First-principles data

Within r²SCAN, Sr3Ge2O7 (I4/mmm) is found to have a bulk modulus B0 of 152 GPa.
Within r2SCAN+rVV10, triclinic C9H9N3O2 (P-1, triclinic) is found to have an electron DOS mass mde of 6.9 m0, a conduction band effective density of states Nc at 300 K of 4.6e+20 cm^-3, a ΔE to next CB of 0.11 eV, a hole mass of 14 m0, a hole DOS mass mdh of 12 m0 and an effective valence band density of states (300 K) of 1.1e+21 cm^-3.
Within r2SCAN+U, CuCrF5 (C2/c) is found to have a calculated bandgap energy of 1.85 eV.
triclinic C13H12FNO4 (P-1, triclinic) was studied in r2SCAN+rVV10 shifted to the HSE06 gap, where its principal refractive index at 589 nm (23° from b) equals 1.49, its n (λ = 589 nm, E at 17° to c) equals 1.84 and its refractive index at 589 nm in a direction 44° from the a axis equals 2.13.
Within r2SCAN+rVV10, orthorhombic C (Immm, orthorhombic) is found to have an average C Bader charge of 0.00 e.
Sr2CaZn4Ga3 (P-4m2) was studied in r²SCAN, where its ε1 at 633 nm equals -2.5 and its Im(ε) at 633 nm equals 22.
Within r2SCAN+rVV10 shifted to the HSE06 gap, tetragonal Al2SnTe (I-42d, tetragonal) is found to have a calculated absorption onset relative to the band gap of 0.33 eV, an optical absorption edge at 10 μm⁻¹ (direct transitions only) of 2.31 eV, an optical absorption coefficient for vertical transitions at a wavelength of 589 nm of 4.2 per μm and a η_max of an ideal 0.5 μm thick solar cell (direct transitions only) of 19.1 %.
Within r²SCAN, monoclinic Am2O2Br (C2/m, monoclinic) is found to have a DOS at the Fermi level of 0.52 per eV per atom.
Within r²SCAN, monoclinic Li2SrGeO2S2 (C2, monoclinic) is found to have a Bader volume averaged over Li sites of 3.3 Å3, a Bader volume averaged over Sr sites of 19.3 Å3, a Bader volume averaged over Ge sites of 10.2 Å3, a Bader volume averaged over O sites of 18.0 Å3 and a Bader volume averaged over S sites of 33.8 Å3.
Within r²SCAN, orthorhombic Bi2InTaO7 (Imma, orthorhombic) is found to have a pressure coefficient of the band gap dE_g/dP of -6.5 meV/GPa, a calculated bandgap volume deformation potential αV of 1.04 eV, a calculated dE_g^dir/d ln V of 1.04 eV and a hydrostatic bulk modulus of 161 GPa.
orthorhombic BaCa2ZnSe4 (Cmcm, orthorhombic) was studied in HSE, where its calculated bandgap energy equals 2.58 eV.
Ba4PbCl10 (R-3m) was studied in r2SCAN+rVV10, where its E_form equals -2.69 eV atom⁻¹.
Within r2SCAN+rVV10, CsLa3CCl6 (C2/m) is found to have an occupation n_2p per C atom of 3.0, a DOS-weighted average of E − E_VBM over occupied C 2p states of -3.93 eV, an occupation n_3p per Cl atom of 5.4 and a DOS-weighted average of E − E_VBM over occupied Cl 3p states of -5.84 eV.
Ti4CuZnC2 (P-6m2) was studied in r²SCAN, where its μ_0M_s equals 0.041 T and its P(EF) equals 1 %.
Within r²SCAN, orthorhombic CaPbGa4O8 (Imm2, orthorhombic) is found to have a closest Ga–O contact distance of 1.83 Å, a closest Ca–O contact distance of 2.36 Å and a closest Pb–O contact distance of 2.41 Å.
Within r²SCAN, monoclinic NaPm(SO4)2 (P2_1/m, monoclinic) (remark: 4f levels left out) is found to have an energy above hull (E_hull) of 8 meV/atom and a density ρ of 3.78 g/cm3.